Compound; Space group; Theory; Result
LiUF₆; No. 148; r2SCAN+U; "rigidity modulus 18 GPa; Young's modulus 38 GPa"
Zn₃TeS₂; No. 36; r2SCAN+rVV10; "rigidity modulus 31 GPa; Young's modulus 81 GPa"
Ru₃Sn₄Sb₃; No. 229; r2SCAN; "rigidity modulus 85 GPa; Young's modulus 208 GPa"
SrAgHfTaO₆; No. 4; r2SCAN; "rigidity modulus 81 GPa; Young's modulus 209 GPa"
ZnBe31O32; P3m1; r2SCAN; "rigidity modulus 156 GPa; Young's modulus 378 GPa"
NbMo₂Al; No. 91; r2SCAN; "rigidity modulus 110 GPa; Young's modulus 281 GPa"
Na₂InGaSn₄; No. 4; r2SCAN+rVV10; "rigidity modulus 23 GPa; Young's modulus 59 GPa"
Ni3Sb; Pm-3m; r2SCAN; rigidity modulus 71 GPa
LiNi₈O₉; No. 148; r2SCAN; "rigidity modulus 94 GPa; Young's modulus 244 GPa"
LaNiN; P42/mmc; r2SCAN; "rigidity modulus 47 GPa; Young's modulus 126 GPa"
Ti₄Ge₂N₇; No. 164; r2SCAN; "rigidity modulus 93 GPa; Young's modulus 223 GPa"
ZnAlPSe; No. 160; r2SCAN; "rigidity modulus 41 GPa; Young's modulus 104 GPa"